r²SCAN gives an O atom (bonded to 1 In, 1 Ga and 1 Zn; 3.27 Å from the defect) at an O vacancy (charge 0; the missing O was bonded to 2 In and 1 Ga; nearest metals Ga at 1.7 Å, In at 2.0 Å, In at 2.5 Å, Zn at 2.9 Å and In at 3.0 Å) in a-InGaZnO4 model prepared by cooling at 270 K/ps (remark: not checked against measurements; a learned potential made the glass; with the core hole its sign may differ) an initial-state ΔBE(O 1s) vs. the O mean in the defect-free film of 0.17 eV and an initial-state ΔBE(O 1s) vs. the same atom without the defect of -0.07 eV.